Sr2FeTaO6 (strontium iron tantalum oxide) (No. 14), element: Fe
functional: PBEsol+U+V
average linear-response Hubbard U: 6.28 eV
average intersite interaction V with the ligands from linear-response theory: 1.33 eV
d-state share of the valence band edge calculated with PBEsol+U+V: 6 %

Mg3In2S6 (magnesium indium sulfide) (No. 146)
functional: r2SCAN meta-GGA
K_0: 37 GPa